First-principles data

Crystal & Case & Theory & Remark & Core-level Hf 4f7/2 binding energy (from the vacuum level of the adsorbate-free surface, calibrated to one measured line) [eV] \\
\hline
hydroxylated monoclinic HfO2(-111), with 2.3 terminal OH and 2.3 bridging OH per nm² & surface Hf atom (bonded to 6 O, and to O of the adsorbate; 1.6 Å below the adsorbate-free surface's top heavy atom) beside the adsorbed product of the step O-H* + O-AlMe(OiPr)* → (O)2Al(OiPr)* + CH4 (earlier: AlMe2(OiPr) monomer binds at O-H and loses Me as CH4), coverage 0.76 per nm² & r2SCAN ΔSCF on r2SCAN+rVV10 geometries & its lab check passed, but had no case like this; its calibration, in a metal, may not carry over; the product may have lower forms; less sure for a transition metal in a compound & 21.58 \\